Computed values

A substitutional cadmium impurity at the niobium site (12-fold site) in Nb3B2 (space group P4/mbm, no. 127) (substitution level 1/18) was studied in r²SCAN, where its energy of substitution equals 2.08 eV.